Computed values

Q: What does harmonic transition-state theory on optB88-vdW//rev-vdW-DF2 give for the surface reaction C<sub>2</sub>H<sub>2</sub>(ads) + O(ads) → CHC(ads) + OH(ads) on Co(0001) (remark: the same calculation in rev-vdW-DF2 missed its lab check on barriers)?
A: The log10(k<sub>f</sub>/s⁻¹) at 200 °C, per site at unit coverages is -1.5, the log10(k<sub>f</sub>/s⁻¹) at 300 °C, per site at unit coverages is 1.1, the log10(k<sub>f</sub>/s⁻¹) at 400 °C, per site at unit coverages is 3.0 and the log₁₀(k_−1/s⁻¹), reverse step, per site with θ = 1 for each reacting adsorbate, T = 300 °C is 5.7.